First-principles data

[r2SCAN+U] triclinic SrZnNi(PO₄)₂ in No. 2: rigidity modulus = 47 GPa, E = 120 GPa
[r²SCAN] LaTaSi in P4/nmm: rigidity modulus = 41 GPa, E = 104 GPa
[r²SCAN] monoclinic AgAu(CN)₄ in No. 13: rigidity modulus = 5 GPa, E = 14 GPa
[r2SCAN+rVV10] hexagonal BiInO₂ in No. 194: rigidity modulus = 41 GPa, E = 111 GPa
[r²SCAN] orthorhombic V₃MnIr₄ in No. 65: rigidity modulus = 125 GPa, E = 323 GPa
[r²SCAN] cubic perovskite SrFeO₃: rigidity modulus = 105 GPa, E = 257 GPa
[r2SCAN+rVV10] monoclinic NaSH in No. 11: rigidity modulus = 12 GPa, E = 32 GPa
[r²SCAN] cubic Sr₂AuBi in No. 225: rigidity modulus = 22 GPa, E = 55 GPa